Relaxed structures from a DFT study of the Ga vacancy at the Ga core of the 90° Shockley partial in GaSb (F-43m)

They can include metastable forms and reference structures, such as a clean host or a free molecule. Learned potentials proposed many of the starting structures, and made any amorphous part.

The defect in the dipole's cell (Ga287Sb288, net moment 1 μB), relaxed in r2SCAN:
575
Lattice="21.2393 -21.3152 0.0118 23.7565 21.3152 -0.032 0 0 17.3492" pbc="T T T"
Ga 19.494 -13.746 0.004
Sb 11.884 -11.097 0.013
Sb 19.448 -11.084 0.006
Ga 21.959 -10.206 0.005
Sb 29.429 -7.569 0.004
Sb 21.982 -7.545 0.012
Ga 24.491 -6.659 0.008
Ga 31.919 -6.7 0.025
Ga 9.338 -6.577 0.001
Sb 24.6 -3.997 0.011
Sb 31.964 -4.049 0.023
Ga 19.625 -3.099 0.004
Ga 27.111 -3.101 0.002
Sb 19.937 -0.447 -0.01
Ga 8.743 0.496 0.002
Sb 22.836 3.102 0.008
Sb 38.361 3.065 -0.003
Sb 15.518 3.231 0.038
Ga 25.364 4.009 0.004
Ga 40.86 4.022 -0.024
Ga 17.987 4.059 0.036
Sb 33.098 6.602 0.02
Sb 18.07 6.692 0.028
Sb 25.497 6.668 0.003
Ga 35.631 7.522 -0.012
Ga 13.139 7.58 0.005
Ga 20.551 7.57 0.012
Ga 28.021 7.552 0.002
Sb 13.13 10.202 0.005
Sb 20.58 10.217 0.009
Sb 28.072 10.22 -0.004
Ga 15.616 11.056 0.039
Ga 23.066 11.115 -0.005
Ga 30.592 11.114 0.005
Sb 23.036 13.772 -0.013
Sb 30.584 13.792 -0.015
Ga 18.061 14.58 -0.012
Ga 25.53 14.666 -0.021
Ga 20.412 18.186 -0.026
Ga 33.072 3.907 0.068
Sb 15.589 13.692 0.075
Ga 34.466 -3.258 0.19
Ga 14.896 0.678 0.408
Sb 34.987 -0.678 0.694
Ga 12.618 0.643 1.464
Sb 37.632 -0.65 1.911
Sb 13.25 -3.856 2.014
Ga 13.182 -6.545 2.097
Sb 31.088 -0.497 2.128
Ga 26.248 0.456 2.1
Ga 42.558 0.477 2.101
Sb 4.616 3.098 2.149
Sb 11.879 3.165 2.074
Ga 7.043 4.068 2.111
Sb 36.891 6.569 2.149
Ga 9.428 7.593 2.115
Sb 21.668 17.297 2.139
Ga 24.139 18.201 2.126
Sb 23.836 20.864 2.092
Sb 18.411 -18.188 2.16
Ga 20.904 -17.292 2.156
Sb 20.768 -14.639 2.164
Sb 28.2 -14.614 2.151
Ga 15.664 -13.788 2.17
Ga 23.264 -13.759 2.158
Sb 15.653 -11.097 2.163
Sb 23.209 -11.102 2.168
Sb 30.633 -11.095 2.158
Ga 33.129 -10.275 2.178
Ga 10.626 -10.16 2.183
Ga 18.178 -10.199 2.176
Ga 25.701 -10.214 2.166
Sb 33.115 -7.651 2.177
Sb 25.715 -7.559 2.175
Sb 10.644 -7.459 2.166
Sb 18.204 -7.524 2.184
Ga 20.735 -6.653 2.181
Ga 28.208 -6.676 2.17
Sb 5.479 -3.96 2.174
Sb 20.846 -3.988 2.187
Sb 28.294 -4.019 2.173
Ga 38.008 -3.265 2.166
Ga 30.789 -3.156 2.194
Ga 23.376 -3.096 2.176
Ga 7.99 -3.01 2.194
Ga 15.865 -3.049 2.166
Sb 23.689 -0.444 2.155
Ga 18.892 0.45 2.225
Ga 5.14 0.461 2.186
Sb 19.149 3.104 2.199
Sb 26.623 3.102 2.16
Ga 36.942 3.859 2.16
Ga 21.642 4.002 2.188
Ga 29.197 3.964 2.164
Ga 14.291 4.148 2.166
Sb 29.292 6.641 2.162
Sb 21.765 6.658 2.179
Sb 14.357 6.761 2.191
Ga 31.839 7.504 2.201
Ga 16.849 7.568 2.195
Ga 24.261 7.564 2.173
Sb 16.86 10.2 2.201
Sb 24.309 10.224 2.167
Sb 31.872 10.201 2.171
Ga 19.336 11.094 2.178
Ga 26.814 11.12 2.161
Sb 19.3 13.741 2.171
Sb 26.8 13.784 2.151
Ga 21.774 14.643 2.156
Ga 29.309 14.69 2.153
Ga 35.591 -6.808 2.284
Sb 16.407 -0.434 2.272
Sb 7.74 -0.341 2.31
Sb 34.289 3.008 2.29
Sb 35.562 -4.177 2.38
Ga 33.54 0.444 2.61
Sb 12.704 -0.403 3.936
Ga 12.087 -2.995 4.234
Sb 41.263 -0.456 4.214
Ga 29.847 0.444 4.249
Ga 38.68 0.456 4.187
Ga 10.68 4.13 4.249
Sb 22.141 -18.203 4.33
Ga 24.616 -17.304 4.328
Sb 24.491 -14.656 4.334
Sb 16.981 -14.643 4.335
Ga 19.496 -13.755 4.334
Ga 26.967 -13.764 4.334
Sb 11.886 -11.109 4.344
Sb 19.451 -11.092 4.341
Sb 26.911 -11.12 4.34
Ga 29.392 -10.251 4.332
Ga 14.398 -10.159 4.327
Ga 21.963 -10.213 4.34
Sb 21.983 -7.552 4.347
Sb 29.381 -7.619 4.341
Sb 14.414 -7.467 4.306
Ga 31.88 -6.844 4.345
Ga 24.489 -6.662 4.344
Ga 9.393 -6.503 4.342
Sb 31.877 -4.228 4.338
Sb 24.593 -4.002 4.344
Sb 9.42 -3.794 4.332
Ga 4.126 -3.116 4.324
Ga 27.1 -3.113 4.34
Sb 3.779 -0.457 4.278
Sb 27.351 -0.456 4.318
Ga 1.27 0.461 4.285
Sb 15.441 3.104 4.307
Sb 38.336 3.099 4.31
Sb 8.215 3.242 4.309
Ga 25.386 4.003 4.336
Ga 40.863 4.011 4.294
Sb 25.512 6.668 4.335
Sb 10.662 6.753 4.275
Ga 20.525 7.534 4.346
Ga 35.631 7.505 4.328
Ga 28.036 7.559 4.328
Sb 20.564 10.186 4.34
Sb 28.089 10.232 4.324
Ga 23.049 11.094 4.335
Ga 30.612 11.14 4.329
Sb 23.018 13.751 4.325
Sb 30.626 13.829 4.315
Ga 18.061 14.603 4.348
Ga 25.508 14.644 4.315
Sb 25.396 17.3 4.299
Ga 20.421 18.206 4.302
Ga 16.96 -6.609 4.362
Sb 39.226 -4.064 4.358
Sb 17.049 -3.938 4.383
Ga 19.617 -3.086 4.366
Sb 19.972 -0.44 4.448
Ga 15.177 0.433 4.429
Ga 22.52 0.452 4.378
Sb 22.861 3.102 4.352
Sb 30.424 3.059 4.362
Ga 17.923 3.987 4.359
Sb 18.038 6.641 4.358
Sb 33.091 6.591 4.401
Ga 13.135 7.609 4.353
Sb 13.124 10.231 4.355
Ga 15.624 11.04 4.377
Sb 15.609 13.667 4.413
Ga 34.287 -3.284 4.545
Ga 33.052 3.894 4.465
Ga 8.819 0.674 4.595
Sb 33.792 -0.691 5.069
Ga 11.068 0.662 5.665
Sb 31.137 -0.668 6.268
Sb 37.681 -0.499 6.42
Ga 42.51 0.46 6.399
Sb 11.822 3.139 6.386
Sb 23.819 20.869 6.425
Sb 18.378 -18.2 6.503
Ga 20.879 -17.305 6.504
Sb 20.752 -14.648 6.511
Sb 28.196 -14.614 6.517
Ga 23.251 -13.768 6.511
Ga 15.712 -13.736 6.507
Sb 15.675 -11.062 6.499
Sb 23.196 -11.111 6.515
Sb 30.635 -11.098 6.502
Ga 10.625 -10.178 6.512
Ga 18.199 -10.189 6.513
Ga 25.689 -10.227 6.514
Ga 33.121 -10.245 6.533
Sb 25.697 -7.576 6.518
Sb 33.112 -7.619 6.539
Sb 10.637 -7.484 6.505
Sb 18.223 -7.525 6.521
Ga 20.749 -6.652 6.52
Ga 28.192 -6.72 6.519
Ga 13.17 -6.56 6.496
Sb 28.247 -4.074 6.517
Sb 5.429 -4.013 6.484
Sb 20.861 -3.993 6.53
Sb 13.216 -3.873 6.492
Ga 30.736 -3.271 6.488
Ga 37.969 -3.165 6.506
Ga 7.923 -3.062 6.468
Ga 23.389 -3.102 6.522
Sb 7.331 -0.445 6.479
Ga 4.86 0.45 6.491
Ga 26.222 0.472 6.515
Sb 4.602 3.111 6.487
Sb 19.115 3.088 6.532
Sb 26.601 3.114 6.518
Ga 14.304 4.005 6.487
Ga 21.625 3.983 6.517
Ga 29.156 3.999 6.503
Ga 37.051 3.989 6.518
Ga 7.045 4.068 6.502
Sb 21.752 6.645 6.514
Sb 14.332 6.656 6.499
Sb 29.275 6.663 6.507
Sb 36.958 6.657 6.494
Ga 16.816 7.527 6.525
Ga 24.255 7.542 6.504
Ga 31.814 7.537 6.538
Ga 9.431 7.584 6.46
Sb 16.845 10.169 6.543
Sb 24.299 10.202 6.5
Sb 31.86 10.217 6.507
Ga 19.327 11.059 6.509
Ga 26.804 11.09 6.493
Sb 19.303 13.706 6.501
Sb 26.775 13.752 6.482
Ga 21.767 14.643 6.491
Ga 29.28 14.643 6.475
Sb 21.662 17.302 6.477
Ga 24.133 18.206 6.467
Ga 35.599 -6.797 6.586
Sb 35.571 -4.166 6.65
Ga 15.804 -3.008 6.57
Sb 23.703 -0.451 6.554
Ga 18.653 0.449 6.611
Sb 34.526 3.063 6.632
Sb 16.057 -0.351 6.779
Ga 35.248 0.491 6.937
Sb 11.027 -0.428 8.124
Ga 11.703 -3.003 8.546
Ga 38.917 0.437 8.544
Sb 9.213 -3.982 8.649
Sb 27.53 -0.46 8.609
Sb 41.405 -0.464 8.61
Ga 8.565 0.405 8.621
Ga 30.119 0.448 8.551
Sb 8.276 3.085 8.622
Sb 30.467 3.089 8.641
Ga 10.683 4.087 8.565
Sb 10.651 6.711 8.623
Sb 25.406 17.306 8.636
Sb 22.144 -18.207 8.675
Ga 24.624 -17.312 8.676
Sb 24.506 -14.656 8.68
Sb 16.982 -14.635 8.68
Ga 19.494 -13.748 8.683
Ga 26.98 -13.74 8.689
Sb 11.884 -11.102 8.686
Sb 19.448 -11.085 8.687
Sb 26.933 -11.094 8.687
Ga 14.402 -10.177 8.675
Ga 21.959 -10.206 8.685
Ga 29.427 -10.231 8.685
Sb 29.433 -7.58 8.689
Sb 14.43 -7.492 8.661
Sb 21.983 -7.545 8.692
Ga 24.491 -6.659 8.689
Ga 31.919 -6.702 8.702
Ga 9.302 -6.642 8.669
Ga 16.97 -6.627 8.694
Sb 31.966 -4.05 8.697
Sb 39.214 -4.097 8.652
Sb 17.067 -3.963 8.711
Sb 24.601 -3.997 8.693
Ga 4.143 -3.117 8.661
Ga 19.621 -3.101 8.703
Ga 27.112 -3.102 8.682
Sb 3.779 -0.459 8.708
Ga 1.241 0.449 8.674
Ga 22.45 0.451 8.705
Sb 22.826 3.096 8.697
Sb 38.361 3.064 8.674
Sb 15.495 3.214 8.7
Ga 33.073 3.906 8.742
Ga 17.972 4.043 8.698
Ga 25.356 4.001 8.686
Ga 40.859 4.02 8.656
Sb 33.098 6.599 8.694
Sb 18.056 6.679 8.695
Sb 25.488 6.659 8.681
Ga 28.012 7.538 8.679
Ga 35.632 7.518 8.661
Ga 13.133 7.561 8.659
Ga 20.54 7.557 8.683
Sb 13.126 10.187 8.668
Sb 20.57 10.206 8.683
Sb 28.058 10.201 8.669
Ga 15.611 11.05 8.709
Ga 23.056 11.102 8.668
Ga 30.576 11.084 8.678
Sb 15.586 13.687 8.748
Sb 23.022 13.759 8.66
Sb 30.552 13.752 8.653
Ga 18.059 14.577 8.661
Ga 25.513 14.648 8.651
Ga 20.412 18.185 8.65
Sb 19.913 -0.45 8.752
Ga 34.468 -3.258 8.865
Ga 14.854 0.662 9.024
Sb 34.992 -0.678 9.366
Ga 12.544 0.636 9.979
Sb 37.635 -0.654 10.586
Sb 13.162 -3.794 10.731
Sb 11.89 3.162 10.7
Sb 18.404 -18.191 10.843
Ga 20.897 -17.294 10.844
Sb 28.223 -14.664 10.839
Sb 20.765 -14.641 10.846
Ga 15.662 -13.791 10.849
Ga 23.26 -13.758 10.844
Sb 15.652 -11.101 10.846
Sb 23.209 -11.103 10.848
Sb 30.646 -11.143 10.849
Ga 33.131 -10.291 10.849
Sb 33.115 -7.664 10.85
Sb 10.632 -7.479 10.835
Ga 28.211 -6.679 10.848
Ga 13.151 -6.5 10.789
Sb 5.435 -4 10.837
Sb 28.299 -4.021 10.848
Ga 38.008 -3.27 10.841
Ga 7.944 -3.093 10.848
Sb 31.096 -0.499 10.801
Sb 23.694 -0.447 10.85
Ga 26.252 0.456 10.781
Ga 42.536 0.473 10.801
Sb 4.641 3.096 10.831
Sb 26.622 3.101 10.838
Ga 36.941 3.859 10.836
Ga 7.105 4.003 10.801
Ga 29.197 3.962 10.84
Ga 14.289 4.166 10.825
Sb 29.29 6.636 10.838
Sb 36.889 6.568 10.825
Ga 9.457 7.529 10.829
Ga 24.244 7.55 10.848
Sb 24.294 10.21 10.842
Sb 31.866 10.191 10.845
Ga 26.8 11.1 10.835
Sb 19.296 13.736 10.846
Sb 26.777 13.762 10.824
Ga 21.77 14.637 10.833
Ga 29.285 14.654 10.822
Sb 21.662 17.291 10.818
Ga 24.133 18.194 10.809
Sb 23.805 20.855 10.812
Ga 10.623 -10.173 10.856
Ga 18.177 -10.202 10.857
Ga 25.7 -10.212 10.854
Sb 25.718 -7.558 10.854
Sb 18.206 -7.528 10.871
Ga 20.735 -6.656 10.863
Sb 20.846 -3.992 10.877
Ga 30.794 -3.157 10.869
Ga 23.376 -3.098 10.857
Ga 15.79 -3.015 10.853
Sb 7.64 -0.434 10.918
Ga 5.061 0.449 10.866
Sb 19.098 3.093 10.882
Ga 21.606 3.988 10.867
Sb 21.744 6.646 10.855
Sb 14.35 6.772 10.855
Ga 31.837 7.497 10.876
Ga 16.844 7.566 10.862
Sb 16.857 10.198 10.873
Ga 19.332 11.09 10.852
Ga 35.59 -6.815 10.958
Ga 18.729 0.447 10.954
Sb 34.289 3.008 10.965
Sb 35.562 -4.182 11.054
Sb 16.173 -0.385 11.055
Ga 33.546 0.443 11.283
Sb 11.971 -0.197 12.523
Ga 11.904 -2.872 12.914
Sb 41.245 -0.462 12.906
Ga 29.86 0.445 12.922
Ga 38.667 0.453 12.869
Sb 22.157 -18.204 13.008
Ga 24.637 -17.309 13.006
Sb 24.502 -14.661 13.01
Sb 16.978 -14.648 13.011
Ga 19.491 -13.759 13.011
Ga 26.985 -13.784 13.008
Sb 11.882 -11.107 13.022
Sb 19.451 -11.097 13.016
Sb 26.921 -11.135 13.013
Ga 29.401 -10.263 13.006
Ga 21.961 -10.216 13.016
Ga 14.39 -10.147 13
Sb 21.987 -7.557 13.021
Sb 29.386 -7.629 13.014
Sb 14.4 -7.449 12.977
Ga 31.883 -6.851 13.017
Ga 24.491 -6.662 13.019
Ga 9.365 -6.559 13.008
Ga 16.947 -6.594 13.034
Sb 31.88 -4.234 13.012
Sb 39.224 -4.069 13.035
Sb 24.6 -4.005 13.018
Sb 9.348 -3.869 12.997
Ga 4.134 -3.129 13.007
Ga 19.589 -3.083 13.038
Ga 27.105 -3.111 13.012
Sb 3.804 -0.469 12.995
Sb 27.368 -0.456 12.988
Ga 1.287 0.46 12.985
Ga 9.097 0.538 12.972
Ga 22.484 0.451 13.05
Sb 8.351 3.125 12.97
Sb 22.843 3.099 13.025
Sb 30.428 3.06 13.036
Sb 38.33 3.097 12.988
Sb 15.355 3.154 13.016
Ga 10.821 3.98 13.021
Ga 17.874 3.982 13.041
Ga 25.374 3.998 13.009
Ga 40.856 4.007 12.972
Sb 10.708 6.644 12.987
Sb 18.016 6.639 13.035
Sb 25.503 6.662 13.009
Ga 20.509 7.528 13.022
Ga 28.027 7.549 13.002
Ga 35.63 7.507 13.005
Ga 13.143 7.598 13.038
Sb 13.123 10.221 13.03
Sb 20.557 10.182 13.016
Sb 28.078 10.221 12.999
Ga 23.044 11.09 13.012
Ga 30.6 11.121 13.004
Sb 23.016 13.748 13.003
Sb 30.602 13.803 12.987
Ga 18.058 14.598 13.025
Ga 25.508 14.639 12.994
Sb 25.4 17.295 12.979
Ga 20.419 18.201 12.982
Sb 17.014 -3.922 13.05
Sb 19.917 -0.434 13.124
Ga 14.703 0.538 13.141
Ga 33.054 3.895 13.14
Sb 33.091 6.592 13.078
Ga 15.624 11.031 13.053
Sb 15.607 13.66 13.089
Ga 34.289 -3.287 13.22
Sb 33.796 -0.694 13.743
Sb 31.143 -0.67 14.941
Sb 13.155 -3.811 15.126
Sb 37.671 -0.502 15.1
Sb 7.665 -0.39 15.097
Ga 5.09 0.458 15.101
Ga 42.515 0.46 15.079
Sb 4.656 3.101 15.145
Ga 9.46 7.558 15.131
Ga 24.143 18.206 15.147
Sb 23.829 20.869 15.111
Sb 18.38 -18.201 15.175
Ga 20.882 -17.306 15.173
Sb 28.232 -14.66 15.168
Sb 20.753 -14.65 15.182
Ga 23.252 -13.771 15.18
Ga 15.709 -13.736 15.177
Sb 15.674 -11.064 15.163
Sb 23.198 -11.114 15.186
Sb 30.644 -11.117 15.171
Ga 33.125 -10.251 15.209
Ga 10.623 -10.17 15.192
Ga 18.197 -10.19 15.181
Ga 25.69 -10.228 15.177
Sb 25.699 -7.577 15.187
Sb 33.112 -7.624 15.215
Sb 10.632 -7.474 15.182
Sb 18.224 -7.527 15.181
Ga 20.749 -6.655 15.187
Ga 28.192 -6.716 15.184
Ga 13.15 -6.512 15.151
Sb 28.249 -4.071 15.187
Sb 5.459 -3.987 15.17
Sb 20.86 -3.997 15.186
Ga 30.738 -3.272 15.16
Ga 37.966 -3.167 15.182
Ga 7.965 -3.051 15.154
Ga 23.389 -3.103 15.187
Ga 15.746 -2.978 15.221
Sb 23.718 -0.453 15.199
Ga 26.232 0.474 15.176
Sb 11.874 2.868 15.197
Sb 19.089 3.093 15.204
Sb 26.604 3.116 15.186
Ga 7.121 4.003 15.156
Ga 14.229 4.027 15.229
Ga 21.608 3.984 15.187
Ga 29.158 4.001 15.175
Ga 37.047 3.99 15.195
Sb 21.747 6.647 15.188
Sb 14.329 6.672 15.198
Sb 29.276 6.665 15.181
Sb 36.955 6.658 15.17
Ga 16.816 7.527 15.212
Ga 24.253 7.546 15.178
Ga 31.815 7.541 15.214
Sb 16.846 10.17 15.222
Sb 24.304 10.209 15.176
Sb 31.86 10.222 15.183
Ga 19.328 11.062 15.186
Ga 26.811 11.101 15.17
Sb 19.305 13.708 15.178
Sb 26.792 13.767 15.16
Ga 21.77 14.645 15.169
Ga 29.301 14.664 15.156
Sb 21.668 17.304 15.155
Ga 35.599 -6.801 15.262
Sb 35.569 -4.17 15.326
Ga 18.547 0.463 15.251
Sb 34.524 3.063 15.308
Sb 15.89 -0.308 15.406
Ga 35.241 0.491 15.616
Sb 11.235 -0.246 16.793
Ga 30.119 0.449 17.224
Ga 38.912 0.438 17.217
Ga 10.764 4.093 17.231
Sb 22.159 -18.206 17.333
Ga 24.641 -17.319 17.328
Sb 24.513 -14.661 17.34
Ga 26.987 -13.745 17.324
Sb 26.935 -11.097 17.342
Ga 14.404 -10.176 17.333
Ga 29.422 -10.216 17.336
Sb 14.433 -7.493 17.298
Ga 16.972 -6.626 17.346
Sb 39.215 -4.095 17.327
Sb 17.071 -3.961 17.333
Sb 9.274 -3.894 17.345
Ga 4.177 -3.091 17.345
Ga 11.782 -2.878 17.253
Sb 27.529 -0.459 17.278
Sb 41.399 -0.464 17.281
Sb 3.915 -0.425 17.328
Ga 1.33 0.457 17.314
Ga 22.469 0.456 17.333
Sb 8.317 3.143 17.34
Sb 30.466 3.09 17.314
Sb 10.666 6.718 17.31
Sb 25.434 17.326 17.314
Sb 16.982 -14.633 17.35
